First-principles data

Crystal & Theory & Remark & Result \\
\hline
planar defect with a translation vector near [0.63 -0.63 0.5] derived from the (1 1 0) anti-phase boundary of shift 1/2[1 $\bar{1}$ 1] in RuAl with the CsCl structure & PBEsol & not checked against measurements; it slid to another displacement vector as it relaxed & APB energy 0.595 J m⁻² \\
Rh-rich (1 1 1) antiphase boundary with displacement vector 1/2[1 $\bar{1}$ 1] in CsCl-type RhAl & PBEsol & not checked against measurements & anti-phase boundary energy with μ_Al set to that of elemental aluminum 3.047 J m⁻² \\